First-principles data

K$_2$TaNbO$_6$ (No. 225) / SCAN+rVV10 / alloy formation enthalpy from the Pm$\bar{3}$m parent compounds KTaO$_3$ and KNbO$_3$: 0.143 meV atom⁻¹